formula & system & theory & remark & result \\
\hline
zero-bias junction of w-ZnO(0001) with Hf-terminated HfN(111) on both sides & 8 cation planes thick, rock-salt HfN strained to fit the film, single domain, at the interface that the polarization points toward & r2SCAN+rVV10 & not checked against measurements; an interface reacted; the film reconstructed here & interfacial separation (outermost film cations to first electrode plane) 3.17 angstrom; first-layer buckling of the electrode 0.00 angstrom; σ_Bader (electrode half next to the interface) 12.33 e/nm²; mean Bader charge on the outermost oxygen atoms of the film -1.38 e; height of the film's outermost O atom relative to its last cation plane 2.05 angstrom \\
short-circuited Mo(110)/wurtzite Al₀.₆₇Sc₀.₃₃N(0001)/Mo(110) capacitor & 8 cation planes thick, ordered alloy with zigzag chains of the rarer cation, bcc Mo strained to fit the film, abrupt single-domain model, with Al in place of all the outermost cations at its top interface, polarized toward the top interface, at the interface that the polarization points away from & r2SCAN+rVV10 & not checked against measurements & interfacial separation (outermost film cations to first electrode plane) 2.55 angstrom; first-layer buckling of the electrode 0.29 angstrom; σ_Bader (electrode half next to the interface) 3.35 e/nm²; mean Bader charge on the outermost nitrogen atoms of the film -2.01 e; height of the film's outermost N atom relative to its last cation plane 0.86 angstrom \\
ferroelectric o-phase (Pca21) ZrO₂ (001) layer between two grounded Hf (0001) contacts & 8 cation planes thick, hcp Hf strained to fit the film, abrupt single-domain model, polarization counted from cubic fluorite, at the interface that the polarization points away from & r2SCAN+rVV10 & not checked against measurements & interfacial separation (outermost film cations to first electrode plane) 2.89 angstrom; first-layer buckling of the electrode 0.32 angstrom; σ_Bader (electrode half next to the interface) 5.70 e/nm²; mean Bader charge on the outermost oxygen atoms of the film -1.40 e; height of the film's outermost O atom relative to its last cation plane 1.71 angstrom \\
zero-bias junction of w-Al₀.₇₅Y₀.₂₅N(0001) with Hf-terminated HfN(111) on both sides & 8 cation planes thick, ordered alloy with zigzag chains of the rarer cation, rock-salt HfN strained to fit the film, abrupt single-domain model, at the interface that the polarization points toward & r2SCAN+rVV10 & not checked against measurements & interfacial separation (outermost film cations to first electrode plane) 2.47 angstrom; first-layer buckling of the electrode 0.20 angstrom; σ_Bader (electrode half next to the interface) 2.42 e/nm²; mean Bader charge on the outermost nitrogen atoms of the film -2.29 e; height of the film's outermost N atom relative to its last cation plane -0.06 angstrom \\
short-circuited Ta(111)/wurtzite Al₀.₈₆Sc₀.₁₄N(0001)/Ta(111) capacitor & 8 cation planes thick, ordered alloy with zigzag chains of the rarer cation, bcc Ta strained to fit the film, abrupt single-domain model, at the interface that the polarization points toward & r2SCAN+rVV10 & not checked against measurements; an electrode reconstructed & interfacial separation (outermost film cations to first electrode plane) 1.96 angstrom; first-layer buckling of the electrode 0.03 angstrom; σ_Bader (electrode half next to the interface) -1.20 e/nm²; mean Bader charge on the outermost nitrogen atoms of the film -2.32 e; height of the film's outermost N atom relative to its last cation plane -0.48 angstrom \\
shorted capacitor with N-ended TiN(111) electrodes on both sides of monoclinic (P21/c) Hf₀.₅Zr₀.₅O₂ (001) & 8 cation planes thick, ordered alloy, clamped to the polar phase's lattice, twofold axis a along the polar phase's long axis, rock-salt TiN strained to fit the film, abrupt single-domain model, at the narrower of its two interfaces & r2SCAN+rVV10 & not checked against measurements; an electrode reconstructed; the film reconstructed here & interfacial separation (outermost film cations to first electrode plane) 3.04 angstrom; first-layer buckling of the electrode 0.30 angstrom; σ_Bader (electrode half next to the interface) -0.20 e/nm²; mean Bader charge on the outermost oxygen atoms of the film -1.27 e; height of the film's outermost O atom relative to its last cation plane 0.86 angstrom \\